Simulation summary

Compound & Symmetry & Case & Method & Remark & Result \\
\hline
the gas-phase dissociative ionization e⁻ + TiClBr2 → TiClBr⁺ + Br + 2 e⁻ & - & - & B2GP-PLYP-D3(BJ)//ωB97X-D3(BJ) & not checked against measurements & thermochemical onset at 0 K 11.85 eV \\
SiOCH, modeled as methylated amorphous SiO$_2$ with 2.8 Si-CH$_3$ and 1.4 OH per nm² & - & reaction Ru(dmbd)(CO)3 → Ru(dmbd)(CO)2* + CO (Ru(dmbd)(CO)3 = tricarbonyl(2,3-dimethylbutadiene)ruthenium) at a full inhibitor layer of (dimethylamino)trimethylsilane (bound by SiMe3(NMe2) + H* → SiC3H9* + C2H7N; 0.7 per nm²), 1.45 nm² cell & ωB97M-V//r2SCAN+rVV10 & not checked against measurements; a product has no bond to the surface, and might desorb; one patch of a glass that a learned potential made; the slab may have a lower form & reaction energy with the products still adsorbed, referenced to the separated reactants 0.71 eV; reaction energy from the separated reactants to the separated products 0.89 eV \\
a-InGaZnO (In:Ga:Zn = 5:1:6) & - & In atom (with a share of the trapped electrons; neighbours O at 2.12, 2.14 and 2.25 Å; nearest metal In at 2.98 Å; 2.99 Å from the defect) at an O vacancy holding one H (charge -1; as H on metal; the missing O was bonded to 1 In, 1 Ga and 1 Zn; nearest metals Ga at 1.8 Å, Zn at 2.1 Å, In at 2.7 Å, In at 3.0 Å and Zn at 3.0 Å) & r2SCAN & a learned potential made the glass; it may ionize in a larger cell; metals trap two of the electrons, and in HSE06 such forms are almost never as stable as charge +1; includes a lasting rearrangement of the glass & s-electron gain inside the atomic sphere vs. the same atom with no defect 0.26 \\
4H-silicon carbide & - & Be substitutional on C, on the quasi-cubic site of C, net spin 1 μB at charge +3 and 0 μB at charge +2 & DD-r2SCAN & it has rearranged away from the named sites & mass-weighted lattice relaxation ΔQ between the +3 and +2 charge states 1.97 amu^½ Å; ΔR$_{max}$ between charge states +3 and +2 0.25 Å \\
single Sn atom on freestanding pristine graphene & - & - & RPBE on r2SCAN+rVV10 geometries & the same calculation in r2SCAN+rVV10 missed its lab check & E$_b$ at the lowest-energy site, relative to the free atom (positive = bound) -0.03 eV; energy at the top of the pass-through barrier, relative to the atom far from the sheet 10.38 eV \\
Σ13 (431)[-111] symmetric tilt grain boundary in diamond-cubic Ge & - & - & PBEsol & not checked against measurements & W$_{sep}$ 1.68 J m⁻² \\
CH$_3$F* on Si-terminated IrSi(011) (setting with b < a < c) & - & - & r2SCAN+rVV10//rev-vdW-DF2 & the same calculation in rev-vdW-DF2 missed its lab check & adsorption energy E$_{ads}$ (negative = bound) -0.45 eV; ΔE$_{form}$ with CH$_4$, HF and H$_2$ gases as the energy reference 0.75 eV \\
the gas-phase reaction Zn(tBu)Cl → ZnCl + tBu & - & - & a collision-limit estimate on ωB97M-V//PBE0-D3(BJ) & not checked against measurements; unsure, as CCSD(T) disagrees & upper-bound log10 k(p→∞) at 200 °C, with k in s⁻¹ -8.8; upper-bound log10 k(p→∞) at 300 °C, with k in s⁻¹ -3.9; upper-bound log10 k(p→∞) at 400 °C, with k in s⁻¹ -0.4 \\
the Al adatom on Al/Cu-terminated D513 Cu2Al3(10-10) & - & ideal cut, lowest-energy termination & PBEsol + transition-state theory with r2SCAN vibrations & the same calculation in r2SCAN missed its lab check on pure metals' adatoms; this ideal face wouldn't be stable in equilibrium & log10 of the defect diffusivity perpendicular to [010] in cm²/s at 300 °C -8.1 \\
a-InGaZnO (In:Ga:Zn = 1:3:6) & - & O atom (bonded to 1 In and 2 Zn at 1.87 to 2.11 Å), defect-free, quenched sample 2 & r2SCAN with semicore states & such values missed their lab check; a learned potential made the glass & electric quadrupole coupling constant C_Q of the O-17 nucleus 3.86 MHz \\
clean Si(100)-p(2×2) with buckled dimers & - & Si atom (bonded to 2 H, and to 2 Si of the surface) of intact adsorbed SiH2, coverage 0.85 per nm² & r2SCAN ΔSCF on r2SCAN+rVV10 geometries & its lab check passed, but had no case like this & Si 2p3/2 binding energy (referenced to the vacuum level of the adsorbate-free surface, calibrated to one measured line) 104.78 eV; Si 2p3/2 BE shift from the substrate signal 0.54 eV; initial-state component of the Si 2p3/2 binding energy shift with respect to the substrate line 0.11 eV; core-hole screening contribution to the Si 2p3/2 BE shift relative to the substrate signal 0.43 eV \\
TaN & P-6m2 & free-standing 0.43 nm diameter [2-1-10] nanowire, 4 atoms per repeat, as Ta2N2 & r2SCAN & - & N$_{broken}$/N$_{bulk}$ for bonds no longer than 2.67 Å in the ideal cut 50 %; ratio of undercoordinated to total atoms N$_{uc}$/N$_{tot}$ for the ideal bulk truncation 100 % \\
interstitial O in amorphous InGaZnO4 (cooled at 270 K/ps) & - & at a site where it rests at charge 0 as a peroxide ion, with O bonded to Ga at 2.05 Å, and O bonded to Zn at 1.98 Å, In at 2.28 Å, In at 2.29 Å, Fermi level at the conduction band minimum, against ½O2 & DD-PBE0 & a learned potential made the glass; not checked against measurements, and a related check on crystals missed; one site in one model & energy of formation for charge state 0 1.37 eV \\
a-InGaZnO (In:Ga:Zn = 2:1:1) & - & O atom (bonded to 2 In and 2 Zn; 2.43 Å from the defect) at interstitial H (charge -1; as H on metal; nearest metals Zn at 1.7 Å, Zn at 1.8 Å, In at 2.1 Å, In at 3.1 Å and In at 3.3 Å) & r2SCAN & not checked against measurements; a learned potential made the glass; usually not the lowest form at this charge; without the cell's charged background, about 0.2 eV higher per unit of positive charge; with the core hole its sign may differ & initial-state O 1s core-level binding energy shift relative to the O average in the defect-free film -0.09 eV; defect-induced initial-state shift in the O 1s binding energy of the same atom -0.31 eV \\
gaseous Mo(NtBu)2(NH2) & - & name: amidobis(tert-butylimido)molybdenum & ωB97M-V without VV10//ωB97X-D3(BJ) & - & net dipole moment 0.80 D \\
AlHCp adsorbed on Al/Rh-terminated RhAl(110) & - & - & rev-vdW-DF2 & this method missed its lab check; some starts fell apart, so it may be short-lived & formation energy (reference species: Al(s), CH$_4$(g), H$_2$(g)) 3.75 eV \\
Au$_2$Lu$_5$Te$_2$ & Cmce, orthorhombic & r2SCAN structure, axes b < c < a & PBEsol & without dispersion, so weakly bound layers or chains may lie too far apart & resistivity–mean free path product for transport along a, constant-λ approximation 63.9 ×10⁻¹⁶ Ω m²; product of bulk resistivity and electron mean free path for current along b, with constant mean free path 29.9 ×10⁻¹⁶ Ω m²; (ρ₀λ)_c, constant mean free path 21.9 ×10⁻¹⁶ Ω m²; ρ$_{0λ}$ from the directionally averaged conductivity in the constant-mean-free-path approximation 31.7 ×10⁻¹⁶ Ω m² \\
an isolated pair of neutral Ga and Ba atoms & - & lowest electronic state found, relative to the separate atoms & scalar-relativistic PBE0 & not checked against measurements & pair potential V(r) at r = 2.2 Å 1.761 eV; pair potential V(r) at r = 2.4 Å 0.284 eV; pair potential V(r) at r = 2.6 Å -0.528 eV \\
CH$_2$C(C)C adsorbed on the Ni(111) surface & - & - & RPBE//rev-vdW-DF2 & the same calculation in rev-vdW-DF2 missed its lab check & E$_f$ (vs. CH$_4$(g), H$_2$(g)) 7.00 eV \\
α-AlF3(01-12) at its fivefold site & - & reaction Al(hfac)2* + F* → Al vacancy + AlF(hfac)2(g) at a top Al atom (originally bonded to 5 F), 1.92 nm² cell & RPBE//r2SCAN+rVV10 & not checked against measurements; a state may be metastable & desorption energy of the etching product -0.64 eV \\
formation of the MoF$_4$⁺/F⁻ ion pair in electron collisions with free MoF$_5$ molecules & - & - & CCSD(T)//ωB97X-D3(BJ) & not checked against measurements; some of this molecule's thresholds have a large triples correction & thermochemical onset at 0 K 10.20 eV \\
magnesium oxide & - & S substitutional on O & DD-RSH-CAM & - & zero-phonon energy for electron capture at a centre of charge +1 6.80 eV; reorganisation energy λ for electron capture by a centre of charge +1 1.16 eV; mean phonon energy ħω for electron capture at q = +1 72 meV; Huang–Rhys factor (lower bound) for electron capture in the +1 charge state 16.1; classical barrier for electron capture by multiphonon emission at a center of charge +1 6.86 eV; emission maximum assuming radiative electron capture by a center of charge +1 5.64 eV \\
gaseous (CH3)2SiOSi(CH3)2OSi(CH3)3 & - & - & ωB97M-V//ωB97X-D3(BJ) & not checked against measurements & adiabatic EA (anion rearranges during geometry optimization) 1.13 eV \\
Ir adatom layer on IrAl(110) terminated by both Al and Ir atoms & - & 1.02 nm² cell & rev-vdW-DF2 & lies above a mixture of thinner and denser layers in rev-vdW-DF2 & electron work function at a surface coverage of 3.9 nm⁻² 5.13 eV; average Bader charge per adsorbate at a coverage of 3.9 nm⁻² -0.73 e; electron work function at a surface coverage of 5.9 nm⁻² 5.21 eV; average Bader charge per adsorbate at a coverage of 5.9 nm⁻² -0.58 e; electron work function at a surface coverage of 7.8 nm⁻² 5.41 eV; average Bader charge per adsorbate at a coverage of 7.8 nm⁻² -0.52 e \\